Calculated properties

Compound & Functional & Remark & Reaction energy with each species adsorbed separately [eV] \\
\hline
dissociation of adsorbed CO₂ into adsorbed CO and O on Rh(111) & rev-vdW-DF2 & not checked against measurements & -0.95 \\
elementary step Ru(C₂H₅)(CO)₂* + * → Ru(C₂H₅)(CO)* + CO* on Ru(101̄5) & optB88-vdW//rev-vdW-DF2 & this method puts whole depositions too far uphill & -0.11 \\
dissociation of adsorbed WOI into WI* and O* on Si-terminated t-WSi₂(112) (tetragonal) & r²SCAN+rVV10//rev-vdW-DF2 & this method puts whole depositions too far uphill; the surface itself rearranges & 0.03 \\
conversion of adsorbed Hf(NH₂)Cl₃ to adsorbed Hf(HCl)(NH)Cl₂ on the Hf/N-terminated HfN(100) surface & optB88-vdW//rev-vdW-DF2 & this method puts whole depositions too far uphill; the program warned about an electronic state & 2.89 \\